- K3Fe(SO4)3 (space group R-3, no. 148): r²SCAN+U average Bader charge of K 0.90 e, average Bader charge of Fe 2.06 e, average Bader charge of S 4.08 e, average Bader charge of O -1.42 e